DFT results

crystal & space group & system & functional & average of the 10 shortest interatomic distances from the In site [angstrom] \\
\hline
In$_{2}$Cd & I4/mmm & keeping the Hg$_{2}$Cd lattice & DFT-PBEsol & 3.091 \\